Simulation summary

Calculations on CoYO₃ (space group No. 167) with DFT (LDA) (remark: doubtful: the gap is so narrow that the bands may be inverted) yield a directionally averaged hole effective mass (harmonic mean) of 2.347 mₑ. Calculations on Ga₂NAs (space group No. 160) with DFT (PBEsol) yield a lattice constant a of 3.573 Å and a cell length c of 18.06 Å.